CHCHC_ad on N-term. ε-TaN(10-11) by rev-vdW-DF2 => net Bader charge of the adsorbate -1.22 e, ΔWF on adsorption, 1.12 nm² per adsorbate 0.13 eV, highest unscaled harmonic adsorbate frequency ω<sub>max</sub> 3013 cm^-1
B substituting for one Ni atom at a depth of 1.7 Å in Ni/Si-terminated NiSi(111), axes b < a < c, B relaxes off the site by BEEF-vdW on rescaled rev-vdW-DF2 geometries (remark: the same calculation in rev-vdW-DF2 missed its lab check on pure metals) => B_Ni defect formation energy with chemical potentials from gas-phase BH<sub>3</sub> minus 3/2 H<sub>2</sub> for B and the ferromagnetic elemental solid for Ni 0.80 eV, solute segregation energy (zero at the corresponding site 4.0 Å deep, negative where this site is more stable) -0.86 eV
perovskite-phase SrHfO<sub>3</sub> with Ca occupying 6 of the Sr sites in 8 formula units, one quasi-random cell, stress-free, space group P21/m, pseudocubic axes a ≤ b ≤ c by PBEsol on r²SCAN+rVV10 geometries (remark: this method missed its lab check) => aa component of the electronic dielectric tensor 4.40, high-frequency relative permittivity ε<sub>∞</sub> in the b direction 4.44, optical-frequency dielectric constant for E ∥ c 4.48
molybdenum [Im-3m, #229], defect pair of aluminum and off-center fluorine, each replacing one molybdenum atom,, 108-site supercell, 3.77 Å apart, on lattice sites 4.46 Å apart, sharing 2 host neighbours, F beside 5 Mo by RPBE on rescaled r²SCAN geometries (remark: the same calculation in r2SCAN missed its lab check on indium's pairs in Cu and Ag; may include binding to the vacancy beside F; may not be converged with the k-mesh) => E<sub>bind</sub> (> 0 attractive, < 0 repulsive) -0.006 eV
iridium monosilicide [Pnma, #62], 0.2 at.% excess Si by RPBE + dilute-defect thermodynamics (remark: the same calculation in r2SCAN missed its lab check on diffusion in compounds; the perfect crystal would probably distort at 0 K; the crystal distorts easily, so it may depend on the cell; may not be converged with the cell's size) => Q<sub>eff</sub> for Si vacancy-mediated diffusion, ∥ b, 300 °C (E<sub>f</sub> + E<sub>m</sub>) 4.38 eV, apparent b-axis diffusion activation energy at 300 °C, Ir antisite–vacancy complex mechanism, formation plus migration 8.35 eV, effective Arrhenius activation energy at 300 °C for interstitial diffusion of Ir along [010], defect formation included 5.05 eV, effective Arrhenius activation energy at 300 °C for interstitial diffusion of Si along [010], defect formation included 1.85 eV
amorphous ternary oxide containing indium and zinc in a mole ratio of 1 to 2, O atom (neighbours Zn at 1.93 Å (which has 5 O), Zn at 2.00 Å (4 O), Zn at 2.03 Å (4 O), In at 2.18 Å (4 O); 3.02 Å from the defect) at an O vacancy (charge +1; the missing O was bonded to 1 In and 2 Zn; nearest metals Zn at 1.9 Å, In at 2.0 Å, Zn at 2.9 Å, Zn at 3.3 Å and Zn at 3.4 Å) by HSE06 on r²SCAN geometries (remark: a learned potential made the glass; it may ionize in a larger cell; this form is never the stable one in HSE06) => integrated s spin density within the atom's PAW sphere 0.008 electrons, on-site p spin magnetisation within the PAW radius 0.067 electrons
hafnium(IV) oxide [Pca2<sub>1</sub>, #29], complex formed by an O monovacancy and a C substitutional on O, charge -1, spin 1/2, on the O site with 3 Hf at a mean 2.10 Å and the O site with 4 Hf at a mean 2.18 Å, about C1 symmetry, nucleus: Hf with 6 O at 2.09 to 2.21 Å, with the most spin by PBEsol on HSE06 geometries (remark: this charge is never the stable one; the electron may be partly the host's own) => ∫(ρ↑ − ρ↓) dV over the atom's Voronoi cell 0.291 electrons
Sn_Se in free-standing monolayer 2H-WSe<sub>2</sub> by r²SCAN+rVV10 (remark: such values missed their lab check) => trap level E<sub>t</sub> − E<sub>v</sub> (+1/0) 0.02 eV, donor ionization energy (+1/0) 1.68 eV, ε(+1/0) − E<sub>vac</sub> -5.32 eV, acceptor ionization energy (0/-1) 1.09 eV, trap depth E<sub>c</sub> − E<sub>t</sub> (0/-1) 0.62 eV, ε(0/-1) − E<sub>vac</sub> -4.26 eV
zinc-blende aluminum monophosphide [F-43m, #216], interstitial Ru atom by r²SCAN with HSE06 band edges (remark: a lower state may be missing) => E<sub>ZPL</sub> (electron capture, initial charge +2) 1.35 eV, E<sub>rel</sub> (e⁻ capture at q = +2) 0.23 eV, average phonon energy for electron capture in charge state +2 42 meV, HR factor S, lower limit (e⁻ capture, charge state +2) 5.4, classical energy barrier to non-radiative electron capture by the defect in charge state +2 1.39 eV, emission linewidth at room temperature for electron capture by the +2 charge state 0.28 eV
TiN(111), with a full layer of O in the places of the next N, and H on one O in three, I atom (bonded to Hf; accepting an H bond from O; one of 4 alike) of intact adsorbed HfI4, coverage 1.08 per nm² by r²SCAN+rVV10 (remark: an idealized termination) => r(I-Hf) 2.83 Å, H-to-acceptor distance in the hydrogen bond received from oxygen 2.39 Å, z − z(top heavy atom of the adsorbate-free surface) 2.9 Å
RP-type layered perovskite Ca<sub>3</sub>Ti<sub>2</sub>O<sub>7</sub>, (001) film at -2% biaxial strain, space group Cmc21, the ideal Ruddlesden-Popper cell's axes a ≤ b, single domain at 0 K and fixed strain by r²SCAN+rVV10 with PBEsol's Born charges and ε∞ (remark: this method missed its lab check; the cell is polar, so this may be a frozen ferroelectric's response) => out-of-plane dielectric constant between fields of ±1 MV/cm 29.3, out-of-plane ΔP at 1 MV/cm 2.51 μC/cm², volumetric energy storage density (ESD) at 1 MV/cm applied across the film thickness 1.25 J/cm³
reaction Ru(CH3)Cp(CO)* → Ru(CH3)(Cp)* + CO* on Ru(0001) by rev-vdW-DF2 (remark: this method missed its lab check) => activation barrier relative to the adsorbed reactant 0.21 eV